DFT results

Formula & Case & Functional & Remark & Bond dissociation energy at 0 K [eV] \\
\hline
reaction Ag(NH$_{3}$)(g) → Ag(g) + NH$_{3}$(g) & - & B2GP-PLYP-D3(BJ)//ωB97X-D3(BJ) & not checked against measurements & 0.23 \\
gas-phase dissociation InMe2Br → InMeBr + CH3 & - & ωB97M-V//ωB97X-D3(BJ) & not checked against measurements & 2.68 \\
the gas-phase dissociation Mo(CO)(PF3) → Mo(CO) + PF3 & - & B2GP-PLYP-D3(BJ)//ωB97X-D3(BJ) & not checked against measurements; a ground state's spin is unsure & 1.95 \\
gas-phase dissociation Zr(OtBu) → Zr + OtBu & - & r²SCAN-D4//ωB97X-D3(BJ) & not checked against measurements; an atom's spin-orbit lowering may be too small & 4.85 \\
gas-phase dissociation SiF3(NEt2) → SiF2(NEt2) + F & - & r²SCAN-D4//ωB97X-D3(BJ) & not checked against measurements & 6.81 \\
reaction NFBr(g) → NF(g) + Br(g) & - & ωB97M-V//ωB97X-D3(BJ) & not checked against measurements & 1.41 \\
gas-phase dissociation Si(iPr)Cl2 → Si(iPr)Cl + Cl & - & ωB97M-V//ωB97X-D3(BJ) & not checked against measurements & 3.32 \\
bond scission in a free RuCl(CO)$_{4}$ molecule to form RuCl(CO)$_{3}$ and CO & - & B2GP-PLYP-D3(BJ)//ωB97X-D3(BJ) & not checked against measurements & 1.18 \\
gas-phase dissociation Co(CO)2(NO)(NCMe) → Co(CO)2(NCMe) + NO & NCMe: acetonitrile & B2GP-PLYP-D3(BJ)//ωB97X-D3(BJ) & not checked against measurements; spin-contaminated & 1.98 \\
reaction BFCl(g) → BF(g) + Cl(g) & - & ωB97M-V//ωB97X-D3(BJ) & not checked against measurements & 2.75 \\
reaction TaOCl$_{2}$(g) → TaOCl(g) + Cl(g) & - & r²SCAN-D4//ωB97X-D3(BJ) & not checked against measurements; a ground state's spin is unsure; lacks the spin-orbit correction & 5.45 \\
gas-phase dissociation Mo(CO)5(PMe3) → Mo(CO)4(PMe3) + CO & - & B2GP-PLYP-D3(BJ)//ωB97X-D3(BJ) & not checked against measurements & 1.82 \\